DFT results

(10-10)-oriented rhombohedral Sc2SbS surface (space group R-3m), slab thickness = 9.9 Å / HSE06 / calculated band gap 0.00 eV
orthorhombic In2Al2P3As (space group Fmm2), Ge_As, 1-in-4 replacement / r2SCAN / ΔE_sub 2.00 eV
rhombohedral sodium hexafluorobismuthate (NaBiF6) (space group R-3), neutral Va_F, supercell of 32 atoms / HSE06 / calculated max. energy gap near EF 3.490 eV / calculated energy gap between occupied and unoccupied states 1.857 eV / total magnetization of the cell 1 Bohr magnetons / highest spin magnetic moment among all atomic sites 0.167 Bohr magnetons
(010)-oriented orthorhombic Fe-Co-Ni compound FeCo5Ni12 surface (space group Cmmm), slab thickness = 10.5 Å / r2SCAN / mean nearest-neighbour (NN) spacing 2.424 Å / height difference between the highest and lowest nuclei in the film 8.679 Å / closest atom–atom distance 2.408 Å
Zr6FeAs2 (space group P31m), Si substituting for As, 1 in 6 / PBEsol / density of states N(E) averaged over approximately EF ± 0.4 eV 0.911 states/eV per atom
tetragonal Hf2WSi2 (hafnium tungsten silicide) (space group P4/mbm) / HSE06 / elastic modulus C33 283.6 GPa / elastic modulus C44 156.8 GPa / ν_VRH 0.241 / vL (polycrystal) 5.435 km/s / transverse acoustic velocity vT in polycrystalline form 3.173 km/s / Debye temperature from elastic wave velocities 411.4 K
tetragonal ZrTaCoSi2 (zirconium tantalum cobalt silicide) (space group I-4m2), (100) surface, slab thickness = 7.5 Å / HSE06 / net magnetic moment μ 0.19 μ_B/atom
monoclinic Sr2CaNbO6 (strontium calcium niobium oxide) (space group P21/c), neutral Sr_Ca, supercell of 40 atoms / r2SCAN / density of states N(E) averaged over approximately EF ± 0.4 eV 0.943 states/eV per atom
trigonal Mo3ReS4Se4 (space group P3m1) / GFN1-xTB (tight binding) (remark: doubtful: it relaxed to a cell whose proportions differ from the given one's by over 8%) / density of states N(E) averaged over approximately EF ± 0.4 eV 0.371 states/eV per atom
BaZnSn (space group P63/mmc), (11-20) surface, 7.0 Å film / PBEsol / surface energy 0.80 J m⁻²
monoclinic HfPt2S2Se4 (space group C2/m) / HSE06+D3 / calculated band gap 1.38 eV
tetragonal MnAg3S4 (manganese silver sulfide) (space group I-42m), (100) surface, slab thickness = 8.4 Å / r2SCAN / calculated band gap 0.00 eV
tetragonal Pb3Sn2SSe4 (space group I4/mmm), neutral Va_Pb (next to 4 S and 2 Se), supercell of 30 atoms / LDA / calculated energy gap between occupied and unoccupied states 0.000 eV
(110)-oriented orthorhombic Ag3GeS4 surface (space group Pmn21), slab thickness = 10.2 Å / PBEsol / surface energy 0.19 J m⁻²
(110)-oriented Heusler TiPd2In surface, slab thickness = 4.5 Å / optB88-vdW / vacuum work function 4.49 eV
Sc5SiS5 (space group C2/m), (100) surface, 11.0 Å film / PBEsol / surface energy 1.61 J m⁻²